Computed values

Task: estimate the DFT (r2SCAN) result for IrCr<sub>2</sub>O<sub>6</sub> [P4<sub>2</sub>/mnm, #136].
Answer: rigidity modulus 115 GPa and E 301 GPa

Q: What does r²SCAN+U give for Ga<sub>7</sub>Fe<sub>21</sub>O<sub>40</sub> [P-1, #2]?
A: The rigidity modulus is 68 GPa and the E is 179 GPa.

Task: estimate the DFT (r2SCAN) result for BiCa<sub>6</sub>O<sub>8</sub> [Fm-3m, #225].
Answer: rigidity modulus 64 GPa and E 158 GPa

Q: What does DFT (r2SCAN) give for Ni<sub>2</sub>Mg<sub>2</sub>H [Cmce, #64]?
A: The rigidity modulus is 35 GPa and the E is 94 GPa.

Q: What does DFT (r2SCAN) give for GaV<sub>3</sub>Hf<sub>2</sub> [P6<sub>3</sub>/mmc, #194]?
A: The rigidity modulus is 53 GPa and the E is 139 GPa.

Task: estimate the r²SCAN+rVV10 result for InPb<sub>2</sub>SbTe<sub>4</sub> [R-3m, #166].
Answer: rigidity modulus 23.4 GPa and E 58 GPa

Q: What does DFT (r2SCAN) give for PdLi<sub>25</sub>Te<sub>13</sub> [Pmmm, #47]?
A: The rigidity modulus is 17 GPa and the E is 43 GPa.

Q: What does DFT (r2SCAN) give for Sr3Er2Ru12O36 [P-3m1]?
A: The rigidity modulus is 47 GPa and the E is 124 GPa.

Task: estimate the DFT-PBEsol result for NiFeSi [Pnma, #62].
Answer: rigidity modulus 71 GPa and E 190 GPa

Q: What does r²SCAN+rVV10 give for KTl8SbTe6 [I4/m]?
A: The rigidity modulus is 14.4 GPa and the E is 36 GPa.

Task: estimate the DFT (r2SCAN) result for NbFeB [P-62m].
Answer: rigidity modulus 169 GPa and E 411 GPa

Task: estimate the r²SCAN+U result for VTiO<sub>4</sub> [Cmmm, #65].
Answer: rigidity modulus 126 GPa and E 324 GPa

Q: What does r²SCAN+rVV10 give for Sn<sub>2</sub>Sr [P-3m1, #164]?
A: The rigidity modulus is 22 GPa and the E is 56 GPa.

Task: estimate the DFT (r2SCAN) result for Rh<sub>24</sub>SiB<sub>23</sub> [P-3m1, #164].
Answer: rigidity modulus 110 GPa and E 293 GPa

Task: estimate the DFT (r2SCAN) result for Mn<sub>2</sub>Li<sub>6</sub>ON<sub>2</sub>S [P-1, #2].
Answer: rigidity modulus 37 GPa and E 91 GPa

Q: What does DFT (r2SCAN) give for Sc<sub>2</sub>CBr<sub>2</sub> [P-3m1, #164]?
A: The rigidity modulus is 21 GPa and the E is 52 GPa.

Task: estimate the DFT (r2SCAN) result for Mn<sub>3</sub>Mo<sub>9</sub>C<sub>4</sub> [P6<sub>3</sub>/mmc, #194].
Answer: rigidity modulus 100 GPa and E 255 GPa

Q: What does DFT (r2SCAN) give for Al<sub>4</sub>NiCe [Cmcm, #63]?
A: The rigidity modulus is 69 GPa and the E is 164 GPa.

Task: estimate the DFT (r2SCAN) result for Sc<sub>4</sub>O [Cmce, #64].
Answer: rigidity modulus 41 GPa and E 106 GPa

Q: What does DFT (r2SCAN) give for Mn<sub>2</sub>VTi<sub>3</sub>C [F-43m, #216]?
A: The rigidity modulus is 71 GPa and the E is 178 GPa.

Q: What does r²SCAN+rVV10 give for SbB<sub>2</sub>O<sub>3</sub>F<sub>3</sub> [Cm, #8]?
A: The rigidity modulus is 37 GPa and the E is 93 GPa.

Q: What does r²SCAN+rVV10 give for Sn<sub>3</sub>S<sub>4</sub> [C2/m, #12]?
A: The rigidity modulus is 21 GPa and the E is 54 GPa.

Task: estimate the DFT (r2SCAN) result for MnMoNbB<sub>2</sub> [P4/mbm, #127].
Answer: rigidity modulus 179 GPa and E 433 GPa

Task: estimate the DFT (r2SCAN) result for Ru3O8 [Pmna].
Answer: rigidity modulus 108 GPa and E 272 GPa